DFT results

r2SCAN+rVV10 gives a top Ni atom (originally bonded to 5 F) carrying 2 hfac (the surface has 2 F fewer) on NiF2(110) (1.20 nm² cell) (remark: crowded by its periodic images) a Bader partial charge on the nickel atom of 1.48 e, a total Bader charge of the ligands of -1.41 e, an outward displacement of the Ni atom of 0.23 angstrom, a shortest bond distance from the Ni atom to the surface of 1.99 angstrom and a number of remaining Ni–surface bonds of 4.